DFT results

crystal, space group, system, theory, remark, defect formation enthalpy ΔH_f [eV]
Bi5SbSeTe5, P3m1, "neutral Te-site vacancy (VTe) (site 1 of 5), 36-atom cell, from the pure elements", PBE+D3(BJ), -, 1.72
GaAlP2, P3m1, "neutral Ga vacancy, 36-atom cell, from the pure elements", MACE-MPA-0 (machine-learned potential), -, 3.02
GeSb2Te4, -, "neutral Sb on the Ge site (SbGe) in a sheet, 28-atom cell, from the pure elements", PET-MAD-S 1.6 (machine-learned potential), -, -0.05
Li2CdGeO4, C2221, "neutral Cd-site vacancy (VCd), 32-atom cell, from the pure elements", RPBE+D3, doubtful: it includes the strain energy of another functional's geometry, 5.52
KRbAu2, Fm-3m, "neutral Au-site vacancy (VAu), 32-atom cell, from the pure elements", SevenNet-l3i5 (machine-learned potential), -, 0.19
ζ′-Au5Sn, -, "neutral Au-site vacancy (VAu) (next to 9 Au and 3 Sn), 24-atom cell, Au-rich", r²SCAN, doubtful, 0.18
Hf3NbC4, R-3m, "neutral Hf-site vacancy (VHf) (site 2 of 2), 32-atom cell, from the pure elements", GGA-PBE, -, 8.76
SnGe4SeTe4, Cm, "neutral Ge-site vacancy (VGe) (site 4 of 4), 30-atom cell, from the pure elements", MACE-MPA-0 (machine-learned potential), doubtful: it includes the strain energy of another functional's geometry, 0.00